{"formula": "4H-carborundum", "sg": "P63mc", "case": "interstitial H paired with B incorporated on the Si sublattice, 4H polytype, charge -1, spin 1/2, on the hexagonal site of Si, about C3v symmetry, nucleus: C with 4 Si at 1.88 to 1.89 Å, 3.55 Å from the atom with the most spin, mean of 3 alike", "xc": "r2SCAN on HSE06 geometries", "remark": "in a test radical the isotropic part was over 25% off the all-electron value", "isotropic HFCC for ¹³C [MHz]": 17.2, "dipolar part of the ¹³C hyperfine interaction, (A∥ − A_iso)/2 [MHz]": 0.21}
{"formula": "diamond (carbon)", "case": "substitutional Mg, charge +1, spin 3/2, about Td symmetry, nucleus: C with 4 C at 1.49 to 1.55 Å, 1.49 Å from the atom with the most spin, mean of 12 alike", "xc": "r2SCAN on HSE06 geometries", "remark": "in a test radical the isotropic part was over 25% off the all-electron value", "isotropic HFCC for ¹³C [MHz]": -4.77, "dipolar part of the ¹³C hyperfine interaction, (A∥ − A_iso)/2 [MHz]": 1.00}
{"formula": "monoclinic ZrO2", "sg": "P21/c", "case": "C on O's site, charge -1, spin 1/2, on the O site with 4 Zr at a mean 2.21 Å, about C1 symmetry, nucleus: C with 4 Zr at 2.17 to 2.28 Å, part of the defect and with the most spin", "xc": "PBEsol on HSE06 geometries", "remark": "this charge is never the stable one", "isotropic HFCC for ¹³C [MHz]": 29.8, "dipolar part of the ¹³C hyperfine interaction, (A∥ − A_iso)/2 [MHz]": 52.8, "spin density integrated over the atom's Voronoi cell [electrons]": 0.637}